* bare Ru(0001), reaction Hf(MeCp)2Me(OMe) → C14H19HfO* + H* (by C-H scission; Hf(MeCp)2Me(OMe) = methoxo(methyl)bis(methylcyclopentadienyl)hafnium), 1.01 nm² cell: optB88-vdW//r²SCAN+rVV10 (remark: r2SCAN+rVV10 missed its lab check on barriers; crowded by its periodic images; other bonds change too) apparent barrier (transition state vs. separated reactants) -1.58 eV
* a-HfO₂ with a surface OH coverage of 6.7 per nm², reaction O-H* + HfCpCl3 → O-Hf(C5H5)Cl2* + HCl (HfCpCl3 = trichloro(cyclopentadienyl)hafnium) at a full inhibitor layer of bis(dimethylamino)dimethylsilane (bound by SiMe2(NMe2)2 + H* → SiC4H12N* + C2H7N; 1.7 per nm²), 1.19 nm² cell: ωB97M-V//r²SCAN+rVV10 (remark: not checked against measurements; from a constrained structure, not a true saddle; one patch of a glass that a learned potential made; the top may be a constrained point on the way into the layer) apparent barrier (transition state vs. separated reactants) -0.59 eV, ETS(inhibited) − ETS(uninhibited), each at its best site 0.58 eV
* bare Cu(111) slab, reaction Ru(tmm)(CO)3 → Ru(tmm)(CO)2* + CO* (Ru(tmm)(CO)3 = tricarbonyl(trimethylenemethane)ruthenium) at a full inhibitor layer of p-toluidine (bound by toluidine → C7H8N* + ½ H2; 4.0 per nm²), 1.48 nm² cell: rev-vdW-DF2//r²SCAN+rVV10 (remark: not checked against measurements; a surface atom is drawn up, over an unknown barrier; an unconfirmed saddle; the inhibitors move aside, over an unknown barrier) apparent barrier (transition state vs. separated reactants) 1.70 eV, energy barrier with respect to the adsorbed state 2.06 eV, ETS(inhibited) − ETS(uninhibited), each at its best site 1.75 eV
* bare TiN(100) surface, reaction MoCl5 → MoCl4* + Cl* at a full inhibitor layer of imidazole (bound by imidazole → C3H3N2* + ½ H2; 3.9 per nm²), 1.78 nm² cell: r²SCAN+rVV10 (remark: not checked against measurements; from a constrained structure, not a true saddle) apparent barrier (transition state vs. separated reactants) -2.00 eV, ETS(inhibited) − ETS(uninhibited), each at its best site 3.63 eV
* bare W(110) slab, reaction MoCp2H2 → C10H11Mo* + H* (by C-H scission; MoCp2H2 = bis(cyclopentadienyl)dihydridomolybdenum) at a full inhibitor layer of butanethiol (bound by BuSH → C4H9S* + ½ H2; 6.1 per nm²), less one molecule per cell,, 1.48 nm² cell: optB88-vdW//r²SCAN+rVV10 (remark: not checked against measurements; an unconfirmed saddle; the inhibitors move aside, over an unknown barrier; the reference layer relaxed to a lower form) apparent barrier (transition state vs. separated reactants) 0.70 eV, energy barrier with respect to the adsorbed state 1.42 eV
* a-SiO₂ with a surface OH coverage of 4.1 per nm², reaction O-H* + MoCl5 → O-MoCl4* + HCl at a full inhibitor layer of (dimethylamino)dimethyl(3,3,3-trifluoropropyl)silane (bound by SiMe2(C2H4CF3)(NMe2) + H* → SiC5H10F3* + C2H7N; 2.1 per nm²), 1.45 nm² cell: rev-vdW-DF2//r²SCAN+rVV10 (remark: not checked against measurements; an unconfirmed saddle; one patch of a glass that a learned potential made; the slab has a lower form) apparent barrier (transition state vs. separated reactants) 0.70 eV, energy barrier with respect to the adsorbed state 1.20 eV, ETS(inhibited) − ETS(uninhibited), each at its best site 1.01 eV